Simulation summary

- La2Ni2GeSi (P-6m2): DFT (LDA) single-crystal elastic constant C33 144.1 GPa, single-crystal elastic constant C44 35.42 GPa, ν (Hill average) 0.368, polycrystalline P-wave velocity 4.561 km/s, S-wave velocity of the polycrystalline material 2.087 km/s, Debye temperature from elastic constants 259.1 K
- BaCdO2 (P3121): PBEsol0 single-crystal elastic constant C33 106.2 GPa, single-crystal elastic constant C44 19.48 GPa, ν (Hill average) 0.388, polycrystalline P-wave velocity 4.206 km/s, S-wave velocity of the polycrystalline material 1.802 km/s, Debye temperature from elastic constants 227.5 K
- ReNi8 (I4/mmm): DFT-PBEsol single-crystal elastic constant C33 345.8 GPa, single-crystal elastic constant C44 152.9 GPa, ν (Hill average) 0.310, polycrystalline P-wave velocity 5.957 km/s, S-wave velocity of the polycrystalline material 3.124 km/s, Debye temperature from elastic constants 471.0 K
- HfSnS3Te (P3m1): rVV10 single-crystal elastic constant C33 35.14 GPa, single-crystal elastic constant C44 4.39 GPa, ν (Hill average) 0.319
- Y2TiNbSi2 (P-4m2): DFT-PBEsol single-crystal elastic constant C33 170.7 GPa, single-crystal elastic constant C44 61.02 GPa, max. atomic spin moment ms 0.107 μ_B, ν (Hill average) 0.298
- Li2AcBSe4 (I-42m): DFT-PBEsol single-crystal elastic constant C33 77.41 GPa, single-crystal elastic constant C44 28.09 GPa, Γ-point frequency of the computational cell's topmost phonon branch 558.6 cm-1, ν (Hill average) 0.278, polycrystalline P-wave velocity 4.119 km/s, S-wave velocity of the polycrystalline material 2.286 km/s
- MgSc2SnO6 (R3): DFT-PBEsol single-crystal elastic constant C33 239.5 GPa, single-crystal elastic constant C44 78.44 GPa, ν (Hill average) 0.297, polycrystalline P-wave velocity 7.519 km/s, S-wave velocity of the polycrystalline material 4.042 km/s, Debye temperature from elastic constants 596.1 K
- Nb4AlSnC2 (P-6m2): DFT-PBEsol single-crystal elastic constant C33 278.4 GPa, single-crystal elastic constant C44 124.1 GPa, ν (Hill average) 0.252, polycrystalline P-wave velocity 6.452 km/s, S-wave velocity of the polycrystalline material 3.717 km/s, Debye temperature from elastic constants 499.0 K
- TaNi6In (P4/mmm): DFT-PBEsol single-crystal elastic constant C33 299.5 GPa, single-crystal elastic constant C44 125.3 GPa, ν (Hill average) 0.287, polycrystalline P-wave velocity 5.583 km/s, S-wave velocity of the polycrystalline material 3.050 km/s, Debye temperature from elastic constants 440.5 K
- SnTiSe2Te2 (P3m1): HSE06+D3(BJ) single-crystal elastic constant C33 51.89 GPa, single-crystal elastic constant C44 13.51 GPa, ν (Hill average) 0.283
- LaCuAs (P63/mmc): hybrid DFT (HSE06) single-crystal elastic constant C33 130.9 GPa, single-crystal elastic constant C44 58.71 GPa, ν (Hill average) 0.231, polycrystalline P-wave velocity 4.846 km/s, S-wave velocity of the polycrystalline material 2.868 km/s, Debye temperature from elastic constants 340.0 K
- Ca2AuN (R-3m): DFT-PBEsol single-crystal elastic constant C33 110.2 GPa, single-crystal elastic constant C44 32.25 GPa, ν (Hill average) 0.278, polycrystalline P-wave velocity 4.109 km/s, S-wave velocity of the polycrystalline material 2.277 km/s, Debye temperature from elastic constants 280.3 K